Compound	Space group	Theory	Result
Y₆Bi₅Se	C2/m	r2SCAN+rVV10	mean Bader atomic volume of yttrium 17.3 Å^3; mean Bader atomic volume of bismuth 43.9 Å^3; mean Bader atomic volume of selenium 35.7 Å^3
ScVO₃	R3̄	r2SCAN+U	compression modulus 203 GPa